We ran PBEsol (partly with r²SCAN force constants) + T-matrix and Boltzmann transport on Zn in an interstitial position in C (carbon) (Fd-3m) (charge q = 0, n_def = 1×10²⁰ cm⁻³) (remark: the same calculation in r2SCAN missed its lab check; from a small supercell, whose images affect the defect strongly) and found that its lattice thermal conductivity κL at 200 K is 741 W/(m·K), its lattice thermal conductivity κL at 400 K is 374 W/(m·K) and its lattice thermal conductivity κL at 600 K is 332 W/(m·K).
When the reaction [C4H12NSi]* + Ru(C6H6)(chd) → [C4H12NSi]Ru(C6H6)* + chd (Ru(C6H6)(chd) = (benzene)(1,3-cyclohexadiene)ruthenium) at a full inhibitor layer of bis(dimethylamino)dimethylsilane (bound by SiMe2(NMe2)2 + H* → SiC4H12N* + C2H7N; 0.7 per nm²) on methylated amorphous SiO2 (a model of SiOCH), with 2.8 Si-CH3 and 1.4 OH per nm² (1.45 nm² cell) is calculated with rev-vdW-DF2//r²SCAN+rVV10 (remark: not checked against measurements; from a constrained structure, not a true saddle; one patch of a glass that a learned potential made; the products lie above the transition state; the slab may have a lower form), the ETS relative to the separated reactants is 1.74 eV.
When aluminum (110) surface, bare before adsorption, with 2.2 × 10¹⁴ I atoms/cm² adsorbed (0.90 nm^2 surface supercell) is calculated with r²SCAN+rVV10, the mean net atomic charge (Bader) before modification, surface Al that gains 1 added I neighbors is -0.07 e, the mean Bader charge of surface Al bonded to 1 added I, after modification is 0.26 e, the mean Al–Al back-bond length before modification, for back bonds that stay intact, surface Al bonded to 1 of the added I is 2.789 Å and the dbb(Al–Al), mean over intact back bonds, after modification, surface Al bonded to 1 added I is 2.804 Å.
We ran r²SCAN+rVV10 on molybdenum interstitial embedded in the layer of an unsupported 2H-MoS2 monolayer (remark: the same atoms are lower as another defect; such values missed their lab check) and found that its charge-state transition level (+/0) referenced to the VBM is 0.24 eV, its charge-state transition level (+/0) under the CBM is 1.53 eV, its ε(+1/0) vs. vacuum is -5.92 eV, its charge-state transition level (0/-) referenced to the VBM is 1.98 eV, its charge-state transition level (0/-) under the CBM is -0.21 eV and its ε(0/-1) vs. vacuum is -4.18 eV.